Formula  System  Theory  Remark  Stable charge across the gap of amorphous In2O3 [e]
N-on-O substitutional defect near the amorphous HfO₂/amorphous In₂O₃ heterointerface  z = 5.5 Å into amorphous In₂O₃, with z = 0 at interface 1  TASK  one site in one model; shallow levels aren't counted; includes a wider rearrangement of the stack; a more oxidized form may be more stable  5